First-principles data

PET-MAD (a learned potential) predicts that a (10-13) GB in Ru modeled in a cell enlarged by a factor of 2 with S substituting for Ru at the site of small Voronoi volume has a segregation energy per defect of -0.0522 eV, a grain boundary energy (GBE) of 0.604 J/m2 and an excess volume of 0.402 Å.
PET-MAD (a learned potential) gives a (10-15) GB in Ru with interstitial O at site 3 and with S and C substituting for Ru at the expanded and compressed sites, respectively a segregation energy per defect of -0.921 eV, a grain boundary energy (GBE) of 0.344 J/m2 and an excess volume of 0.894 Å.
PET-MAD (a learned potential) gives a Σ11(332) grain boundary in Mo with S for its tight atom a segregation energy per defect of -1.82 eV, a grain boundary energy (GBE) of 0.534 J/m2 and an excess volume of 0.640 Å.
PET-MAD (a learned potential) gives a (10-11) ruthenium grain boundary with oxygen in interstice 1 and the host atoms removed from the spacious site and the compressed site a segregation energy per defect of -1.88 eV, a grain boundary energy (GBE) of -0.965 J/m2 and an excess volume of 0.575 Å.
PET-MAD (a learned potential) gives the Cu Σ19(331) GB with S_Cu at the loose site a segregation energy per defect of -0.134 eV, a grain boundary energy (GBE) of 0.758 J/m2 and an excess volume of 1.37 Å.
PET-MAD (a learned potential) gives a Σ5(210) boundary in Rh with B segregated to interstitial position 3 and to the small-volume substitutional position a segregation energy per defect of -0.665 eV and an excess volume of 1.01 Å.
PET-OMATPES (a learned potential) gives the second structural variant of the Σ9(114) boundary in cobalt with one fluorine atom in interstice 1 and another in interstice 3 a segregation energy per defect of -2.22 eV, a grain boundary energy (GBE) of -1.51 J/m2 and an excess volume of 1.04 Å.
PET-MAD (a learned potential) gives a Σ3(112) grain boundary in Mo with C in hole 2 and C for its roomy atom, in a 2-fold cell a segregation energy per defect of -0.305 eV and an excess volume of 0.566 Å.
PET-MAD (a learned potential) predicts that a Σ3(111) twin boundary in Mo with O occupying interstitial position 1 has a segregation energy per defect of -2.36 eV and an excess volume of 0.385 Å.
PET-MAD (a learned potential) predicts that Ru (10-11) GB with F_i (site 1) + Si_Ru (tight site) has a segregation energy per defect of -0.656 eV, a grain boundary energy (GBE) of -1.20 J/m2 and an excess volume of 2.15 Å.
PET-MAD (a learned potential) gives a Σ17(410) grain boundary in Cu with C in hole 3 and its roomy atom taken out a segregation energy per defect of -0.0990 eV, a grain boundary energy (GBE) of 1.56 J/m2 and an excess volume of 0.907 Å.
PET-MAD (a learned potential) predicts that a Σ = 3 (112) boundary in tungsten with one S_W per 4× cell at the site of large free volume has a segregation energy per defect of -0.285 eV and an excess volume of 0.373 Å.
r2SCAN (our DFT code, relaxing) gives the Σ3(111) GB in Cu with one vacancy at the large-volume site and one at the small-volume site, in a 3× supercell a segregation energy per defect of -0.0226 eV, an excess volume of 0.996 Å and a specific resistance AR of 0.368 fΩ m².
r2SCAN (our DFT code, relaxing) predicts that a Σ17(223) grain boundary in Cu with Si in hole 1 and Si in hole 2 and its roomy atom taken out has a segregation energy per defect of -0.38 eV, a grain boundary energy (GBE) of 0.73 J/m2, an excess volume of 1.05 Å and a specific resistance AR of 0.4906 fΩ m².
PET-MAD (a learned potential) gives the Ru (10-12) GB with C at both interstitial site 2 and the small-volume substitutional site a segregation energy per defect of -0.457 eV and an excess volume of 0.793 Å.
PET-MAD (a learned potential) gives a Ru (11-24) GB with P segregated to interstitial site 1 and B to interstitial site 2 a segregation energy per defect of -2.11 eV, a grain boundary energy (GBE) of -0.395 J/m2 and an excess volume of 0.672 Å.
r²SCAN predicts that a Σ27(115) grain boundary in Co with H in hole 1 and H in hole 3 and P for its tight atom has a segregation energy per defect of -0.294 eV, a grain boundary energy (GBE) of 0.179 J/m2 and an excess volume of 0.757 Å.
PET-MAD (a learned potential) predicts that a Σ13(510) grain boundary in Cu with O in hole 1 and O in hole 2 has a segregation energy per defect of -1.20 eV, a grain boundary energy (GBE) of -0.247 J/m2 and an excess volume of 0.647 Å.
r2SCAN (our DFT code, relaxing) predicts that the Σ11(113) Cu GB co-doped with Si at the small-volume substitutional site and B at interstitial position 1 has a segregation energy per defect of -0.228 eV, a grain boundary energy (GBE) of -0.33 J/m2, an excess volume of 1.68 Å and a specific resistance AR of 0.9088 fΩ m².
LDA (Quantum ESPRESSO, on a learned potential's structure) gives a Σ11(113) grain boundary in Ir with S for its tight atom, in a 3-fold cell a segregation energy per defect of -0.138 eV.
PET-MAD (a learned potential) gives the Mo Σ5(310) GB with a vacancy at its small-volume site (2× supercell) a segregation energy per defect of -0.959 eV, a grain boundary energy (GBE) of 2.50 J/m2 and an excess volume of 0.342 Å.
r2SCAN (our DFT code, relaxing) gives a (10-15) grain boundary in Ru with C in hole 2 and S for its roomy atom and S for its tight atom a segregation energy per defect of -1.81 eV, an excess volume of 1.07 Å and a specific resistance AR of 0.9945 fΩ m².
PET-OMATPES (a learned potential) predicts that a Σ17(530) grain boundary in Co, second form, with S in hole 1 and B in hole 2 and B for its tight atom has a segregation energy per defect of -1.88 eV, a grain boundary energy (GBE) of -1.03 J/m2 and an excess volume of 0.636 Å.
PET-OMATPES (a learned potential) predicts that a Σ5(310) grain boundary in Co with S in hole 1 and S in hole 3 has a segregation energy per defect of -1.99 eV, a grain boundary energy (GBE) of -1.82 J/m2 and an excess volume of 1.09 Å.
r²SCAN predicts that a Σ11(113) Ir grain boundary with O segregated to interstitial site 1 has a segregation energy per defect of -1.54 eV, a grain boundary energy (GBE) of -1.41 J/m2, an excess volume of 0.895 Å and a specific resistance AR of 0.8223 fΩ m².
PET-MAD (a learned potential) predicts that a Σ3(112) twin boundary in Ir with B occupying interstitial position 1 has a segregation energy per defect of -1.30 eV and an excess volume of 0.394 Å.
LDA (VASP, on a learned potential's structure) predicts that a Σ9(114) grain boundary in Mo with O at interstitial site 1, C at interstitial site 2 and C at the tight substitutional site has a segregation energy per defect of -1.97 eV and a grain boundary energy (GBE) of -2.50 J/m2.
PET-MAD (a learned potential) predicts that a (10-13) grain boundary in Ru, second form, with C in hole 1 and O for its tight atom has a segregation energy per defect of -1.06 eV, a grain boundary energy (GBE) of -0.608 J/m2 and an excess volume of 0.605 Å.
PET-MAD (a learned potential) predicts that a Σ13(510) W grain boundary with F at interstitial site 1 has a segregation energy per defect of -3.30 eV and an excess volume of 0.481 Å.
PET-MAD (a learned potential) predicts that a Σ5(310) grain boundary in W with P in hole 1 and S for its roomy atom, in a 2-fold cell has a segregation energy per defect of -2.45 eV and an excess volume of 1.11 Å.
LDA (VASP, on a learned potential's structure) predicts that the W Σ5(310) GB with P inserted into cavity 1 has a segregation energy per defect of -2.69 eV.
PET-MAD (a learned potential) predicts that a (11-21) grain boundary in Ru with C in hole 1 and B in hole 2 has a segregation energy per defect of -0.201 eV, a grain boundary energy (GBE) of 0.374 J/m2 and an excess volume of 0.599 Å.